{"formula": "β-Ga2O3", "sg": "C2/m", "case": "Fe on Ga's site next to Zn on Ga's site, charge -1, spin 5/2, on the Ga site with 4 O at a mean 1.84 Å and the Ga site with 6 O at a mean 2.00 Å, about C1 symmetry", "xc": "r²SCAN on HSE06 geometries", "summed spin population Σρ(Fe) [electrons]": 4.17, "summed spin population Σρ(Ga) [electrons]": 0.04, "summed spin population Σρ(O) [electrons]": 0.78, "summed spin population Σρ(Zn) [electrons]": 0.01}